## MnPt7 [Cmmm], +1.5% (001) biaxial strain
DFT (r2SCAN) results
N(E) within ~0.2 eV of EF: 1.000 states/eV per atom
spin polarization P close to the Fermi level: 12.73 %
largest local spin magnetic moment μ_spin: 3.939 Bohr magnetons

## C15 NbCo2 [Fd-3m]
DFT-PBEsol results
N(E) within ~0.2 eV of EF: 1.562 states/eV per atom

## MoTe2, two-dimensional crystal, isotropic in-plane strain of +0.8%
DFT-PBEsol results
N(E) within ~0.2 eV of EF: 0.256 states/eV per atom
energy difference ΔE with respect to the unstrained lattice: 1.697 meV per atom
mean in-plane 2D stress (positive = tensile): 0.991 N/m

## InTe [Pm-3m]
DFT-PBEsol results
N(E) within ~0.2 eV of EF: 0.659 states/eV per atom
Fermi velocity averaged over the Fermi surface: 7.728 10⁵ m/s

## MnB4 [Immm], +2.4% biaxial strain in the (100) plane
DFT (LDA) results
N(E) within ~0.2 eV of EF: 0.249 states/eV per atom
spin polarization P close to the Fermi level: 16.60 %
largest local spin magnetic moment μ_spin: 0.440 Bohr magnetons

## RuNiCu [Imm2], under 10 GPa pressure
DFT-PBEsol results
N(E) within ~0.2 eV of EF: 1.421 states/eV per atom
Fermi velocity averaged over the Fermi surface: 2.135 10⁵ m/s

## Zr3Se2 [I4/mmm]
r2SCAN+D3(BJ) results
N(E) within ~0.2 eV of EF: 0.319 states/eV per atom

## TaRh [Pm-3m], at the lattice parameters of ScRh
WC results
N(E) within ~0.2 eV of EF: 1.465 states/eV per atom
Fermi velocity averaged over the Fermi surface: 4.213 10⁵ m/s

## SrVNiAs2 [I-4m2]
DFT (LDA) results
N(E) within ~0.2 eV of EF: 0.541 states/eV per atom
spin polarization P close to the Fermi level: 55.74 %
largest local spin magnetic moment μ_spin: 0.884 Bohr magnetons

## PbWSSe3 [Pm]
r2SCAN+rVV10 results
N(E) within ~0.2 eV of EF: 0.226 states/eV per atom

## NiAlGe [F-43m]
DFT (LDA) results
N(E) within ~0.2 eV of EF: 0.333 states/eV per atom
Fermi velocity averaged over the Fermi surface: 9.048 10⁵ m/s

## Ag7Al [Fmmm], shear strain of +4.5% between the [010] and [100] directions
SG4 results
N(E) within ~0.2 eV of EF: 0.287 states/eV per atom

## ordered PbGe0.5Si0.5 [R3m], at the lattice parameters of Sn2GeSi
BEEF-vdW results
N(E) within ~0.2 eV of EF: 0.188 states/eV per atom

## SrMg2Pt [Cmcm]
DFT (r2SCAN) results
N(E) within ~0.2 eV of EF: 0.533 states/eV per atom

## NiSb2Se6 [C2/m]
optPBE-vdW results
N(E) within ~0.2 eV of EF: 0.466 states/eV per atom

## Sr2Pd3ZnGe4 [P-4m2], -1% uniaxial strain along [001]
DFT (r2SCAN) results
N(E) within ~0.2 eV of EF: 0.411 states/eV per atom
energy difference ΔE with respect to the unstrained lattice: 0.311 meV per atom
uniaxial stress (+ tensile, − compressive): -0.745 GPa

## LaZr2Pd2 [I4/mmm]
DFT-PBEsol results
N(E) within ~0.2 eV of EF: 0.755 states/eV per atom

## Ba2LaCoO6 [Fm-3m]
DFT (r2SCAN) results
N(E) within ~0.2 eV of EF: 0.536 states/eV per atom
spin polarization P close to the Fermi level: -99.99 %
largest local spin magnetic moment μ_spin: 1.482 Bohr magnetons

## W4Ir2PtAg [Pmm2]
DFT (r2SCAN) results
N(E) within ~0.2 eV of EF: 0.498 states/eV per atom

## TiCo2As2 [P-3m1], ε_[1-100] = +1.5%, uniaxial
hybrid DFT (HSE06) results
N(E) within ~0.2 eV of EF: 0.365 states/eV per atom

## Ge3S2Te4 [P3m1], -0.5% (0001) biaxial strain
hybrid DFT (HSE06) results
N(E) within ~0.2 eV of EF: 0.503 states/eV per atom

## CdCu4In [F-43m]
DFT (r2SCAN) results
N(E) within ~0.2 eV of EF: 0.386 states/eV per atom

## Ti2W2Co2NiPt [Cmmm], -0.5% (001) biaxial strain
hybrid DFT (HSE06) results
N(E) within ~0.2 eV of EF: 0.594 states/eV per atom

## LaMn2 [Fd-3m], at the lattice parameters of LaAl2
mBEEF results
N(E) within ~0.2 eV of EF: 1.352 states/eV per atom
spin polarization P close to the Fermi level: -39.05 %
largest local spin magnetic moment μ_spin: 3.833 Bohr magnetons